Simulation summary

1. Y5Sb4S [R-3m], spin-orbit: if heavy: Eliashberg theory (on r2SCAN's linear response, with PBEsol's spin-orbit correction) superconducting Tc within the isotropic approximation to Eliashberg theory 0.0 K, anisotropic Eliashberg Tc (r2SCAN, with any spin-orbit correction) 0.0 K, electron-phonon coupling strength 0.26, logarithmic average phonon frequency ω_log in r2SCAN, including any spin-orbit correction 15.2 meV, Sommerfeld constant from r2SCAN with any spin-orbit coupling correction included 6.35 mJ/(mol K²), λ × mean-squared phonon energy from r2SCAN (SOC correction included, if any) 77 meV²
2. PbCu2O2 [C2/c]: strained cells' stresses (r2SCAN) longitudinal elastic constant cl (input to AMSET) 85 GPa
3. Bi2Te3O8(TeO3) [P21/c]: r2SCAN+rVV10 net magnetization 0.00 μB per atom
4. Cu2CdSnTe2Se2 [Fmm2]: Boltzmann equation in r2SCAN Wigner coherence term as a fraction of the total lattice thermal conductivity at room temperature (r2SCAN, Boltzmann transport) 2.26 %, mean relative phonon linewidth at room temperature (BTE, r2SCAN) 3.14 %